Compound; Case; Method; Remark; Harmonic free energy of adsorption at 10 Pa (200 °C) [eV]; Harmonic free energy of adsorption at 10 Pa (300 °C) [eV]; Harmonic free energy of adsorption at 10 Pa (400 °C) [eV]
Rh(111) with adsorbed BF₃; -; rev-vdW-DF2; this method missed its lab check on binding energies; 0.82; 1.03; 1.22
Ru(cod)(CO)3 adsorbed on Ru(0001); cod: 1,5-cyclooctadiene; RPBE//rev-vdW-DF2; "the same calculation in rev-vdW-DF2 missed its lab check on binding energies; a ligand is bound by another atom than usual"; 0.25; 0.59; 0.93